First-principles data

Calculations on the monocation [In(S2O3)(H2O)5]⁺ in water solution (octahedral, singlet, ligand bound by 1 S; ligand, in any protonation state: thiosulfate) with ωB97M-V/SMD//B3LYP-D4 with no outer waters yield a Wiberg bond index between In and the ligand S atom of 0.77, a minimum indium–water Wiberg bond index of 0.29 and a largest In–water Wiberg bond order of 0.30.